Relaxed structures from a DFT study of Si on Hf's site near the interface of amorphous HfO2 on amorphous InGaZn4O7

They can include metastable forms and reference structures, such as a clean host or a free molecule. Learned potentials proposed many of the starting structures, and made any amorphous part.

A periodic cell (Ga11Hf39In11O157SiZn44, charge +1, net moment 1 μB), relaxed in r2SCAN:
263
Lattice="11 0 0 0 11 0 0 0 26.5684" pbc="T T T"
O 4.389 8.61 0.124
O 10.967 7.103 0.54
O 2.951 6.473 0.672
In 1.479 2.488 0.887
O 6.75 8.94 0.943
O 9.711 9.466 0.898
Zn 7.344 7.09 1.114
Zn 0.122 10.778 1.051
O 6.173 5.534 1.324
O 1.888 9.978 1.302
Zn 5.912 1.78 1.463
O 1.275 4.459 1.464
Zn 2.87 8.363 1.461
O 5.188 10.971 1.515
In 7.987 10.462 1.634
O 10.848 1.55 2.035
Zn 4.424 5.997 1.987
Zn 3.329 0.042 2.11
Zn 10.148 7.89 2.18
O 7.788 1.413 2.321
O 2.629 1.826 2.499
Zn 5.532 9.111 2.547
O 5.372 3.24 2.569
O 8.882 4.098 2.68
Zn 6.913 4.348 2.711
Ga 9.285 2.337 2.794
O 8.411 7.227 2.772
O 4.217 7.782 2.878
Zn 1.457 5.157 3.215
O 3.442 5.395 3.608
O 0.103 6.494 3.617
O 7.039 9.93 3.599
Zn 0.973 1.822 3.73
In 3.725 3.2 3.764
O 10.256 9.163 3.896
O 3.988 10.543 3.958
In 9.022 5.702 4.119
Zn 5.774 0.221 4.381
O 1.702 3.515 4.433
O 9.954 1.851 4.527
O 7.069 4.85 4.627
Ga 3.6 7.012 4.626
O 2.182 8.339 4.561
Zn 8.22 8.733 4.558
Ga 0.394 7.934 4.742
Zn 10.156 10.917 4.739
O 5.024 2.036 5.025
O 1.272 0.274 5.082
Ga 2.751 10.016 5.148
Zn 6.379 3.321 5.492
O 8.242 7.167 5.668
O 5.049 7.355 5.708
O 10.034 4.944 5.838
Zn 1.031 4.691 5.913
Zn 9.561 3.055 6.115
Zn 6.505 6.105 6.108
O 8.883 10.307 6.082
O 2.397 6.081 6.239
O 6.013 10.828 6.37
O 0.067 7.867 6.535
Ga 1.169 1.352 6.625
O 7.77 2.386 6.722
Zn 5.378 8.958 6.747
Zn 4.683 1.286 6.776
O 3.347 9.486 6.846
Ga 7.708 0.463 6.914
O 0.472 3.008 6.915
O 5.317 4.453 6.869
In 9.435 6.548 7.322
O 2.843 1.112 7.357
Zn 10.284 9.536 7.367
Zn 3.697 5.279 7.49
Zn 1.997 7.653 7.498
O 10.974 0.385 7.643
O 7.57 5.516 7.961
In 6.549 3.637 8.43
O 6.35 8.33 8.364
Ga 2.68 10.454 8.417
O 5.201 1.992 8.527
O 1.354 9.161 8.612
O 7.689 0.251 8.725
Zn 0.631 3.842 8.725
O 10.589 5.46 8.703
O 9.414 8.356 8.716
O 3.464 6.908 8.843
O 2.591 4.14 8.877
Zn 3.292 2.347 9.221
Ga 0.206 0.904 9.406
Zn 4.638 8.347 9.467
Zn 5.757 0.488 9.6
In 6.711 6.446 9.624
O 4.179 10.238 9.57
O 2.019 0.777 9.771
In 7.761 9.324 9.778
O 10.705 2.572 9.877
O 5.309 4.877 10.022
In 0.003 8.892 10.25
O 10.069 10.832 10.317
Zn 8.28 1.339 10.403
O 7.341 3.092 10.409
In 3.233 5.505 10.441
Ga 10.285 5.856 10.447
O 8.428 6.079 10.859
O 0.635 7.009 10.884
O 6.037 7.988 10.885
O 4.008 2.087 11.066
O 6.938 10.953 11.068
Zn 5.53 3.341 11.355
O 8.989 8.809 11.481
In 3.244 10.951 11.498
Zn 8.405 4.237 11.631
O 1.584 9.665 11.598
O 10.411 4.512 11.746
Zn 10.8 2.582 11.835
O 2.293 4.516 12.091
O 3.731 6.842 12.118
Zn 2.066 7.925 12.123
Zn 9.476 10.586 12.193
O 9.1 1.564 12.272
Zn 2.731 2.631 12.509
Zn 8.284 7.342 12.501
O 4.718 9.792 12.543
Ga 5.149 7.963 12.618
Zn 6.4 10.788 12.902
Zn 0.557 5.378 13.071
O 0.962 1.825 13.195
O 5.123 3.997 13.171
O 3.668 0.986 13.439
O 6.556 7.001 13.412
Zn 3.503 5.214 13.544
O 8.176 4.089 13.556
O 1.328 7.047 13.637
O 6.538 1.602 13.762
Ga 8.275 2.262 13.813
O 9.498 6.651 13.872
O 10.196 9.982 13.868
Zn 6.509 5.071 13.965
Zn 0.918 10.967 14.098
Zn 10.736 8.104 14.203
O 7.193 9.586 14.252
O 2.222 9.628 14.416
O 2.932 3.208 14.518
Zn 4.066 10.274 14.532
O 4.603 8.263 14.649
Hf 4.821 2.27 14.664
O 10.944 4.303 14.752
O 9.296 1.541 15.166
Hf 1.121 2.754 15.157
O 3.151 5.875 15.341
Hf 2.479 7.848 15.334
Hf 9.332 5.387 15.438
Hf 8.733 10.273 15.368
Hf 6.547 7.862 15.485
O 7.299 5.932 15.624
O 4.767 0.676 15.957
O 0.833 0.919 15.954
O 5.165 3.799 15.993
O 0.547 7.635 15.997
O 8.543 8.377 16.113
O 8.239 3.833 16.232
O 7.534 0.445 16.527
O 10.438 9.986 16.523
O 1.856 3.504 16.937
Hf 3.461 4.808 17.012
O 5.332 6.507 16.965
O 5.918 9.084 17.005
Hf 8.684 2.104 17.133
O 2.957 8.607 17.076
Hf 6.58 4.749 17.337
O 9.783 6.043 17.319
Si 0.398 0.057 17.417
Hf 10.346 8.058 17.514
Hf 5.806 0.046 17.623
O 10.101 0.915 18.127
O 10.163 3.441 18.109
Hf 4.464 7.94 18.113
O 1.616 0.853 18.235
O 7.237 2.877 18.297
O 3.029 6.237 18.394
O 4.868 4.262 18.456
O 0.263 9.742 18.637
Hf 0.907 2.612 18.709
O 7.541 5.834 18.8
O 8.787 8.602 18.893
O 4.647 9.916 18.927
O 7.413 0.232 18.984
O 5.087 1.53 19.207
Hf 9.375 5.036 19.232
O 0.534 7.272 19.202
O 2.296 3.878 19.446
Hf 9.225 10.508 19.643
O 5.582 7.45 19.834
Hf 4.197 3.317 20.093
Hf 1.858 5.84 20.109
Hf 7.114 1.964 20.233
Hf 7.609 7.661 20.244
O 8.605 3.601 20.436
Hf 1.067 8.919 20.37
O 10.97 4.985 20.515
Hf 4.34 0.002 20.55
O 0.48 2.102 20.634
O 2.375 10.444 20.603
O 8.857 1.091 20.807
O 2.684 7.685 20.833
O 8.917 6.39 20.938
O 5.913 3.424 21.124
O 10.804 10.402 21.084
O 3.33 1.742 21.17
O 3.652 5.155 21.213
O 8.296 9.505 21.252
O 6.137 0.548 21.439
Hf 9.806 2.609 21.745
Hf 4.697 7.351 21.673
Hf 1.572 0.838 21.875
O 4.704 9.46 21.88
O 10.972 7.989 21.999
O 6.699 7.98 22.157
O 1.403 5.898 22.339
Hf 10.229 5.951 22.456
O 7.887 2.517 22.748
O 5.806 5.872 22.669
Hf 6.586 10.034 22.697
Hf 9.946 9.845 22.915
O 10.816 1.155 23.023
O 1.785 3.21 22.987
Hf 6.533 4.053 22.996
O 1.501 9.77 23.023
O 10.352 3.99 23.124
Hf 2.967 4.69 23.139
O 3.611 7.238 23.391
Hf 1.6 7.732 23.375
O 8.303 5.455 23.492
O 8.301 10.875 23.549
O 4.634 3.482 23.641
O 8.889 8.22 23.744
O 2.387 0.967 23.812
Hf 7.116 7.078 24.091
O 5.749 0.612 24.247
O 0.018 6.766 24.433
Hf 0.571 2.489 24.532
O 6.101 8.904 24.501
Hf 7.753 1.456 24.706
O 10.742 9.72 24.826
Hf 4.068 1.874 24.86
Zn 9.14 4.149 24.862
O 2.51 5.611 24.887
O 7.172 3.547 25.002
O 9.538 2.159 25.108
Hf 1.835 10.424 25.061
O 2.168 8.401 25.221
O 5.622 6.117 25.268
Hf 3.912 7.133 25.488
O 2.421 2.89 25.634
Hf 9.874 8.077 25.649
O 10.993 4.138 25.689
O 3.684 0.031 25.775
O 8.19 7.023 25.912
O 0.796 0.909 26.057
Hf 5.571 10.162 26.081
O 7.33 0.327 26.334
Zn 5.926 4.405 26.285
O 5.16 2.591 26.391
Hf 1.118 5.636 26.407

A periodic cell (Ga11Hf39In11O157SiZn44, charge +1, net moment 1 μB), relaxed in r2SCAN:
263
Lattice="11 0 0 0 11 0 0 0 26.5684" pbc="T T T"
O 4.375 8.591 0.126
O 10.904 7.116 0.549
O 2.925 6.476 0.652
In 1.523 2.481 0.847
O 9.711 9.504 0.838
O 6.761 8.967 0.899
Zn 0.186 10.764 1.033
Zn 7.33 7.105 1.096
O 6.165 5.543 1.301
Zn 5.893 1.775 1.421
O 1.313 4.447 1.475
Zn 2.851 8.36 1.453
O 5.151 10.96 1.53
O 1.835 9.933 1.611
In 7.984 10.51 1.561
O 10.896 1.558 2.005
Zn 4.416 6.013 1.951
Zn 3.325 0.021 2.209
Zn 10.169 7.946 2.178
O 7.821 1.431 2.294
O 2.656 1.839 2.483
Zn 5.546 9.133 2.513
O 5.439 3.215 2.599
O 8.928 4.112 2.644
Ga 9.329 2.345 2.744
Zn 6.951 4.359 2.672
O 8.43 7.237 2.764
O 4.247 7.791 2.866
Zn 1.49 5.146 3.225
O 3.472 5.4 3.599
O 0.138 6.492 3.639
O 7.068 9.939 3.574
Zn 1.006 1.811 3.722
In 3.767 3.197 3.743
O 10.269 9.149 3.909
O 4.027 10.552 4.048
In 9.085 5.683 4.1
Zn 5.827 0.227 4.39
O 1.749 3.498 4.441
Zn 8.217 8.639 4.416
O 9.982 1.857 4.491
O 7.136 4.85 4.606
Ga 3.649 7.027 4.589
O 2.218 8.329 4.597
Zn 10.154 10.919 4.71
Ga 0.427 7.936 4.759
O 5.058 2.037 5.044
O 1.293 0.269 5.111
Ga 2.765 10.004 5.198
Zn 6.409 3.333 5.453
O 8.322 7.168 5.657
O 5.093 7.35 5.687
O 10.091 4.928 5.849
Zn 1.083 4.645 5.92
Zn 9.597 3.036 6.09
Zn 6.576 6.113 6.07
O 8.948 10.395 6.134
O 2.412 6.053 6.253
O 6.055 10.828 6.396
O 0.129 7.911 6.573
Ga 1.215 1.304 6.673
O 7.806 2.393 6.745
Zn 5.429 8.961 6.69
Zn 4.704 1.278 6.777
O 0.482 2.949 6.931
O 5.414 4.471 6.868
O 3.341 9.449 6.909
Ga 7.731 0.481 6.966
In 9.528 6.532 7.311
O 2.891 1.081 7.422
Zn 3.756 5.244 7.421
Zn 10.237 9.538 7.369
Zn 2.036 7.632 7.526
O 0.17 0.243 7.765
O 7.709 5.463 7.941
O 6.421 8.299 8.29
In 6.646 3.599 8.401
O 5.272 1.982 8.521
Ga 2.71 10.413 8.5
Zn 0.685 3.841 8.72
O 7.744 0.247 8.79
O 2.661 4.081 8.837
O 10.73 5.53 8.751
O 3.549 6.842 8.792
O 9.444 8.357 8.755
O 1.527 9.022 8.87
Zn 3.359 2.301 9.238
Zn 4.691 8.303 9.323
Ga 0.313 0.877 9.5
In 6.82 6.405 9.549
Zn 5.801 0.509 9.63
O 4.27 10.186 9.621
In 7.754 9.315 9.791
O 2.123 0.721 9.873
O 10.774 2.558 9.861
O 5.414 4.861 10.007
In 10.977 8.888 10.303
O 7.428 3.086 10.412
In 3.341 5.446 10.37
Zn 8.277 1.311 10.516
Ga 10.325 5.861 10.49
O 10.184 10.834 10.459
O 6.135 7.968 10.766
O 8.463 6.081 10.894
O 4.13 2.051 11.088
O 0.561 7.078 11.108
O 6.899 10.94 11.152
Zn 5.636 3.324 11.348
O 8.95 8.835 11.51
In 3.483 10.915 11.565
Zn 8.452 4.232 11.677
Zn 10.783 2.579 11.814
O 10.465 4.512 11.764
O 1.733 9.749 11.94
O 2.332 4.528 11.994
O 3.79 6.838 12.029
Zn 2.133 7.895 12.181
Zn 9.403 10.571 12.297
O 9.113 1.556 12.367
Zn 2.754 2.616 12.408
Ga 5.266 7.894 12.392
Zn 8.324 7.354 12.561
O 4.789 9.613 12.774
O 1.032 1.731 13.03
O 5.202 3.999 13.14
Zn 0.607 5.445 13.095
Zn 6.462 10.766 13.052
Zn 3.562 5.149 13.423
O 3.755 0.828 13.508
O 6.506 7.116 13.496
O 8.232 4.094 13.589
Zn 1.145 10.754 13.588
O 6.62 1.624 13.848
O 1.468 7.099 13.779
O 9.555 6.645 13.868
O 10.313 9.95 13.889
Ga 8.368 2.274 13.98
Zn 6.523 5.074 14.002
Zn 10.797 8.065 14.336
O 7.429 9.67 14.346
O 2.928 3.132 14.406
Hf 4.836 2.243 14.649
O 0.003 4.286 14.675
Zn 4.032 10.181 14.731
Hf 1.091 2.631 14.987
O 2.028 9.634 15.008
O 9.599 1.607 15.239
O 3.229 5.697 15.196
Hf 9.353 5.301 15.404
O 4.432 8.335 15.415
Hf 9.007 10.31 15.484
O 7.343 5.93 15.557
Hf 6.653 7.921 15.588
O 1.256 0.773 15.729
Hf 2.42 7.522 15.673
O 4.81 0.764 16.027
O 5.144 3.812 15.997
O 0.444 7.272 16.105
O 8.228 3.757 16.198
O 8.668 8.422 16.182
O 7.684 0.516 16.481
O 10.836 9.799 16.57
Si 1.46 10.291 16.579
O 1.809 3.26 16.818
Hf 3.377 4.639 16.91
O 5.715 6.739 17.085
O 6.113 9.268 17.074
Hf 8.726 2.111 17.294
O 9.497 5.983 17.294
O 2.432 9.072 17.282
Hf 6.616 4.833 17.358
O 3.045 6.578 17.528
Hf 5.929 0.201 17.635
Hf 10.244 7.941 17.601
O 1.762 0.498 17.794
Hf 4.495 8.173 17.901
O 10.245 3.505 18.154
O 10.138 0.978 18.273
O 7.237 2.985 18.346
O 4.785 4.457 18.404
Hf 0.804 2.302 18.5
O 8.552 8.655 18.83
O 4.606 10.073 18.8
O 7.514 0.423 18.968
O 7.513 5.831 18.951
O 10.962 9.26 19.029
O 5.085 1.627 19.172
O 2.205 3.955 19.203
O 0.184 6.59 19.153
Hf 9.453 5.155 19.271
Hf 9.307 10.545 19.648
O 5.406 7.577 19.692
Hf 4.149 3.382 20.022
Hf 7.508 7.638 20.159
Hf 7.163 2.057 20.326
Hf 1.581 5.613 20.291
Hf 4.309 0.095 20.471
O 0.551 2.094 20.486
O 8.56 3.68 20.459
O 2.32 10.552 20.477
O 2.575 7.505 20.611
Hf 1.108 8.966 20.563
O 8.938 1.172 20.853
O 10.806 4.693 20.872
O 8.94 6.499 20.943
O 3.29 1.818 21.079
O 5.831 3.492 21.093
O 3.463 5.014 21.239
O 10.842 10.494 21.194
O 8.3 9.549 21.269
O 6.1 0.569 21.393
Hf 9.917 2.778 21.644
Hf 4.57 7.399 21.585
O 4.608 9.499 21.771
Hf 1.546 0.912 21.863
O 6.595 8.023 22.073
O 10.927 7.994 22.07
O 1.297 5.885 22.399
O 5.679 5.915 22.561
Hf 10.046 5.975 22.573
Hf 6.489 10.053 22.649
O 7.77 2.546 22.685
Hf 9.783 9.857 22.849
O 1.63 3.168 22.906
O 1.688 9.665 22.908
O 10.802 1.235 23.009
Hf 6.459 4.103 22.971
Hf 2.855 4.612 23.175
O 10.194 3.982 23.296
O 3.519 7.301 23.337
O 8.151 5.487 23.429
Hf 1.488 7.689 23.484
O 4.556 3.491 23.64
O 8.186 10.858 23.57
O 2.468 0.948 23.714
O 8.807 8.181 23.712
Hf 7.003 7.107 24.032
O 5.658 0.619 24.224
O 10.893 6.717 24.51
O 5.991 8.917 24.459
Hf 0.414 2.517 24.554
Hf 7.682 1.505 24.651
O 10.766 9.633 24.673
Hf 4.042 1.869 24.861
O 2.386 5.69 24.856
Hf 1.829 10.434 24.909
O 7.115 3.577 24.986
Zn 9.035 4.148 24.98
O 9.46 2.08 25.172
O 5.541 6.096 25.199
O 2.122 8.436 25.28
O 2.322 2.94 25.527
Hf 3.861 7.156 25.455
Hf 9.793 8.091 25.643
O 3.608 0.019 25.793
O 10.88 4.133 25.804
O 8.116 7.022 25.866
O 0.812 0.862 26.007
Hf 5.51 10.173 26.072
O 7.215 0.399 26.317
Zn 5.856 4.402 26.274
O 5.035 2.612 26.41
Hf 1.049 5.635 26.438

A periodic cell (Ga11Hf39In11O157SiZn44, charge +1, net moment 1 μB), relaxed in r2SCAN:
263
Lattice="11 0 0 0 11 0 0 0 26.5684" pbc="T T T"
O 4.388 8.566 0.199
O 10.939 7.081 0.58
O 2.952 6.456 0.673
In 1.535 2.443 0.846
O 9.733 9.466 0.841
O 6.778 8.925 0.92
Zn 0.219 10.723 1.009
Zn 7.342 7.061 1.101
O 6.177 5.494 1.297
Zn 5.915 1.732 1.425
O 1.371 4.411 1.484
Zn 2.852 8.318 1.5
In 8.004 10.464 1.572
O 5.16 10.923 1.552
O 1.83 9.882 1.676
O 10.914 1.515 1.995
Zn 4.436 5.971 1.964
Zn 10.192 7.918 2.192
Zn 3.333 10.976 2.219
O 7.84 1.388 2.294
O 2.67 1.795 2.482
Zn 5.555 9.084 2.518
O 5.473 3.159 2.626
O 8.953 4.069 2.627
Ga 9.351 2.302 2.73
Zn 6.977 4.315 2.652
O 8.45 7.195 2.761
O 4.269 7.736 2.898
Zn 1.511 5.101 3.235
O 3.494 5.344 3.61
O 7.082 9.899 3.581
Zn 1.022 1.763 3.714
In 3.777 3.148 3.738
O 0.158 6.439 3.652
O 10.288 9.099 3.912
In 9.106 5.637 4.085
O 4.033 10.495 4.057
Zn 5.827 0.179 4.381
O 1.76 3.446 4.443
Zn 8.231 8.598 4.41
O 9.995 1.808 4.479
O 7.16 4.801 4.593
Ga 3.661 6.967 4.605
O 2.233 8.273 4.606
Zn 10.176 10.873 4.696
Ga 0.443 7.887 4.766
O 5.053 1.974 5.044
O 1.303 0.22 5.105
Ga 2.768 9.952 5.201
Zn 6.408 3.276 5.395
O 8.343 7.125 5.642
O 5.1 7.288 5.711
O 10.101 4.873 5.839
Zn 1.091 4.592 5.915
Zn 6.594 6.058 6.046
Zn 9.599 2.984 6.07
O 8.965 10.345 6.118
O 2.418 6.001 6.251
O 6.051 10.772 6.393
O 0.147 7.872 6.58
Ga 1.225 1.249 6.668
O 7.802 2.334 6.71
Zn 5.423 8.911 6.688
Zn 4.697 1.224 6.778
O 5.396 4.399 6.826
Ga 7.732 0.426 6.928
O 0.479 2.888 6.919
O 3.329 9.401 6.92
In 9.542 6.479 7.286
O 2.891 1.035 7.437
Zn 3.76 5.19 7.421
Zn 10.23 9.487 7.367
Zn 2.051 7.59 7.524
O 0.221 0.153 7.765
O 7.707 5.407 7.877
In 6.622 3.536 8.337
O 6.42 8.263 8.288
O 5.258 1.91 8.535
Ga 2.71 10.365 8.52
O 7.769 0.175 8.749
Zn 0.697 3.787 8.699
O 10.798 5.518 8.71
O 3.573 6.809 8.773
O 9.461 8.287 8.755
O 2.664 4.038 8.85
O 1.574 8.94 8.932
Zn 3.359 2.253 9.258
Zn 4.691 8.279 9.346
Ga 0.325 0.811 9.496
In 6.786 6.355 9.463
Zn 5.812 0.414 9.601
O 4.264 10.147 9.643
O 10.782 2.496 9.819
In 7.779 9.239 9.791
O 2.13 0.672 9.897
O 5.38 4.834 9.959
O 7.392 3.043 10.304
In 10.994 8.799 10.31
Zn 8.268 1.279 10.368
In 3.316 5.448 10.361
Ga 10.349 5.84 10.433
O 10.219 10.723 10.419
O 8.472 6.067 10.778
O 6.171 7.88 10.758
O 4.087 2.051 11.142
O 6.932 10.845 11.11
O 0.583 7.013 11.193
Zn 5.632 3.32 11.307
Zn 8.432 4.21 11.509
O 8.976 8.751 11.531
In 3.473 10.919 11.625
O 10.435 4.484 11.677
Zn 10.807 2.59 11.78
O 2.286 4.612 12.01
O 3.768 6.856 12.02
O 9.121 1.522 12.136
O 1.712 9.799 12.062
Zn 9.343 10.542 12.212
Zn 2.185 7.956 12.285
Zn 2.733 2.706 12.416
Ga 5.289 7.858 12.368
Zn 8.313 7.2 12.481
O 4.732 9.541 12.7
Zn 0.563 5.518 13.003
Zn 6.303 10.682 12.989
O 1.038 1.866 13.075
O 5.235 4.051 13.065
O 8.143 4.044 13.384
Zn 3.615 5.186 13.394
O 6.514 7.111 13.531
Zn 0.991 10.913 13.502
O 3.772 0.798 13.599
O 6.537 1.554 13.619
Ga 8.255 2.254 13.649
O 9.662 6.549 13.747
O 1.374 7.406 13.927
O 10.263 10.019 13.881
Zn 6.581 5.013 14.096
Zn 10.576 8.153 14.23
O 7.332 9.63 14.305
O 3.083 3.234 14.382
Hf 4.905 2.309 14.569
O 0.2 4.315 14.595
O 9.336 1.468 14.872
Hf 1.222 2.689 15.097
O 3.338 5.93 15.116
Zn 3.578 10.648 15.226
O 1.549 0.299 15.395
Hf 8.832 10.526 15.358
Hf 9.664 5.422 15.509
O 7.62 5.95 15.488
Hf 7.02 7.917 15.52
O 5.461 3.978 15.832
Hf 2.144 7.449 15.839
O 8.95 8.434 15.997
O 3.597 8.872 15.995
O 4.782 1.016 16.117
O 8.524 3.83 16.141
O 0.221 6.693 16.199
O 7.615 0.701 16.494
O 0.021 2.285 16.595
O 0.991 9.043 16.723
O 2.275 3.388 16.831
Hf 3.72 4.774 16.759
Si 0.864 10.7 16.819
O 10.211 10.759 16.838
O 5.794 6.731 16.867
O 6.175 9.265 16.854
Hf 9.024 2.159 17.067
Hf 6.94 4.874 17.346
O 9.182 6.007 17.487
Hf 5.956 0.231 17.612
O 3.097 6.675 17.558
Hf 10.282 7.844 17.708
Hf 4.665 8.128 17.788
O 1.551 0.585 17.974
O 7.475 3 18.283
O 4.95 4.458 18.341
Hf 0.924 2.512 18.471
O 10.289 3.678 18.459
O 9.996 1.154 18.708
O 4.551 10.049 18.659
O 8.561 8.532 18.793
O 7.409 0.201 19.035
O 5.169 1.643 19.104
O 7.376 5.809 19.136
O 10.95 9.26 19.076
O 0.168 6.585 19.178
O 2.222 4.003 19.331
Hf 9.373 5.162 19.443
O 5.416 7.599 19.67
Hf 9.245 10.438 19.682
Hf 4.204 3.44 19.962
Hf 7.168 2.047 20.199
Hf 7.482 7.624 20.218
Hf 4.322 0.077 20.39
Hf 1.56 5.63 20.37
O 0.565 2.18 20.535
O 2.34 10.563 20.544
O 8.464 3.717 20.631
O 2.543 7.516 20.654
Hf 1.112 9.01 20.661
O 8.926 1.186 20.793
O 3.343 1.838 20.965
O 10.763 4.758 20.997
O 5.849 3.42 21.087
O 8.9 6.535 21.068
O 3.558 5.105 21.224
O 8.288 9.492 21.267
O 10.794 10.476 21.262
O 6.078 0.572 21.371
Hf 4.565 7.332 21.563
Hf 9.924 2.78 21.675
O 4.596 9.488 21.706
Hf 1.585 1.021 21.814
O 10.956 7.929 22.104
O 6.549 8.026 22.123
O 1.363 5.842 22.455
O 5.746 5.855 22.552
Hf 10.037 5.975 22.677
Hf 6.383 10.086 22.682
O 7.84 2.442 22.762
O 1.765 3.179 22.928
O 1.72 9.57 22.91
Hf 9.757 9.732 22.872
O 10.857 1.301 23
Hf 6.549 4.023 22.95
Hf 2.983 4.635 23.183
O 3.581 7.247 23.346
O 10.249 3.953 23.36
O 8.167 5.408 23.501
Hf 1.541 7.632 23.51
O 4.641 3.448 23.648
O 8.178 10.749 23.59
O 2.515 0.909 23.676
O 8.863 8.023 23.69
Hf 6.988 7.054 24.018
O 5.676 0.545 24.211
O 5.943 8.844 24.505
Hf 0.47 2.52 24.55
O 10.955 6.666 24.575
Hf 7.751 1.441 24.673
O 10.767 9.581 24.676
Hf 4.061 1.836 24.853
O 2.459 5.656 24.886
Hf 1.854 10.403 24.866
O 7.151 3.5 25.015
Zn 9.066 4.074 25.04
O 9.517 2.014 25.208
O 5.558 6.048 25.21
O 2.172 8.415 25.29
O 2.366 2.892 25.541
Hf 3.91 7.152 25.486
Hf 9.82 8.037 25.679
O 3.625 10.976 25.779
O 10.921 4.086 25.857
O 8.127 7.009 25.877
O 0.855 0.815 25.995
Hf 5.517 10.132 26.099
O 7.221 0.348 26.335
Zn 5.874 4.345 26.262
O 5.052 2.555 26.416
Hf 1.095 5.607 26.451
